Computed values

| formula | system | functional | remark | equilibrium length of the product's new Ge-H bond [Å] |
|---|---|---|---|---|
| (100) surface of Si0.5Ge0.5 in the 2×1 reconstruction with one H at each end of every dimer | etch step (*Ge)(*Si)(*SiH)GeH + H(g) → (*Si)(*SiH)GeH2 + *Ge• (H• breaking the Ge-Ge back bond), at a site with one Ge that starts bonded to H at 1.54, Si at 2.40, Si at 2.46 and Ge at 2.44 Å, whose 2.44 Å bond breaks, 1.22 nm² cell | r2SCAN+rVV10 | one random arrangement of the alloy | 1.55 |
| (111) surface of germanium with every outermost atom terminated by a single hydrogen atom | etch step (*Ge)SiH2F + HF(g) + H2O(g) → *GeH + H2O(g) + SiH2F2(g) (HF breaking the last Si-Ge back bond, with H2O as the proton's relay), computational cell spanning 1.25 nm² in the surface plane | r2SCAN+rVV10 | - | 1.54 |